zinc-blende boron phosphide, Fe_i by r2SCAN → iron Bader net charge at a total defect charge of +1 0.56 e, iron Bader net charge at a total defect charge of 0 0.41 e
Al7InN8 [#8], Fe_In, ordered alloy by r2SCAN → iron Bader net charge at a total defect charge of +1 1.54 e, iron Bader net charge at a total defect charge of 0 1.51 e, iron Bader net charge at a total defect charge of -1 1.16 e